Simulation summary

Mg2Pd5P2 (space group P4/mmm), partner: Cu(001), face: (1 0 0)
functional: a learned potential, on a structure that it relaxed and DFT didn't
work of adhesion to Cu(001) from a machine-learning potential (structure relaxed with the potential, not with DFT): 2.73 J/m^2